Simulation summary

compound  space group  system  method  electronic density of states near the Fermi level (within about 0.4 eV) [states/eV per atom]
V7Pt  Im-3m  Al substituting for Pt, 1 in 4  HSE12s  0.859
monoclinic TaMo3Ge4Si4  Pm, #6  silicon-site gallium (Ga_{Si}) (next to 3 Ge, 3 Mo, 2 Si and 2 Ta), substitution level 1/8  r2SCAN+rVV10  0.281
monoclinic HfZrS2Te2  C2/m, #12  -  r2SCAN+D3(BJ)  0.301
WC-type tungsten mononitride  -  -  HISS  0.416
monoclinic YbH2O2Cl  P21/m, #11  chlorine-site fluorine (F_{Cl}), substitution level 1/4  DFT-PBEsol  2.600
monoclinic CaY3Zr2N6  C2/m, #12  neutral nitrogen vacancy (V_{N}) (next to 2 Ca, 3 Y and 1 Zr), 36 atoms/cell  r2SCAN+SOC  0.196
trigonal La3Pt9ZnB2  P-3m1, #164  boron-site chlorine (Cl_{B}), substitution level 1/4  r2SCAN+SOC  0.260
cubic CaScZn4  F-43m, #216  scandium-site hafnium (Hf_{Sc}), substitution level 1/4  r2SCAN+D3(BJ)+SOC  0.486